| formula | symmetry | case | method | result |
|---|---|---|---|---|
| CrVMoO7 | P-1, #2 | (011) surface, O termination above O, V and O | r²SCAN+U | outer atoms move out from slab middle (O) 0.23 Å |
| Hf3NbC2N2 | R-3m, #166 | (0001) surface, half a layer of Hf termination above N | r2SCAN meta-GGA | outer atoms move out from slab middle (Hf) -0.23 Å |
| Hf3AlN | Cmcm, #63 | (010) surface, half a layer of Al termination above 2 Hf | r2SCAN meta-GGA | outer atoms move out from slab middle (Al) -0.08 Å |
| germanium(II) oxide | Pca2_1, #29 | (120) surface, Ge termination above O | r²SCAN+rVV10 | outer atoms move out from slab middle (Ge) 0.02 Å |
| Nb2Se9 | P-1, #2 | (10-1) surface, Se termination above Se and Se | r²SCAN+rVV10 | outer atoms move out from slab middle (Se) 0.01 Å |
| potassium neodymium double tungstate | C2/m, #12 | (11-1) surface, O termination above O | r2SCAN meta-GGA | outer atoms move out from slab middle (O) 0.14 Å |
| Ba3Fe2PtO9 | C2/m, #12 | (20-1) surface, half a layer of BaO termination above FeO2, BaO and PtO2 | r2SCAN meta-GGA | outer atoms move out from slab middle (Ba) -0.01 Å; outer atoms move out from slab middle (O) 0.38 Å |
| dihafnium sulfide | P6_3/mmc, #194 | (10-11) surface, HfS termination above Hf | r2SCAN meta-GGA | outer atoms move out from slab middle (Hf) -0.08 Å; outer atoms move out from slab middle (S) 0.13 Å |
| SrCrF6 | C2/m, #12 | (11-1) surface, 2 F termination above SrCrF2 | r²SCAN+U | outer atoms move out from slab middle (F) 0.05 Å |
| copper(II) selenite | P-1, #2 | (010) surface, O termination above O and Cu | r2SCAN meta-GGA | outer atoms move out from slab middle (O) -0.03 Å |
| LaPdTl | P-62m, #189 | (10-10) surface, half a layer of LaPdTl termination above Tl | r2SCAN meta-GGA | outer atoms move out from slab middle (Pd) -0.40 Å; outer atoms move out from slab middle (Tl) 0.18 Å; outer atoms move out from slab middle (La) -0.30 Å |
| Ba3AlO | Pm-3m, #221 | (100) surface, half a layer of Ba2O termination above BaAl | r²SCAN+rVV10 | outer atoms move out from slab middle (O) -0.19 Å |